## interstitial O near the interface of amorphous Al2O3 on amorphous InGa3Zn2O8, 0.9 Å into the amorphous InGa3Zn2O8 from interface 2, bonded to 1 Al + 1 In + 1 O at charge +2, bonded to 1 Ga + 1 In + 1 Zn at charge -2
HISS results
remark: one site in one model; shallow levels aren't counted; includes a wider rearrangement of the stack; the defect moves or rebonds away from this site; its depth differs with its charge
most stable defect charge state with the Fermi energy at the amorphous InGa3Zn2O8 valence-band edge: 2 e
q at EF = E_CBM of amorphous InGa3Zn2O8: -2 e

## V_O with added N near the a-HfO2/a-InGa3Zn2O8 interface, z = 5.8 Å into amorphous HfO2, with z = 0 at interface 1
TASK results
remark: one site in one model; shallow levels aren't counted; includes a wider rearrangement of the stack
most stable defect charge state with the Fermi energy at the amorphous InGa3Zn2O8 valence-band edge: 4 e
q at EF = E_CBM of amorphous InGa3Zn2O8: -1 e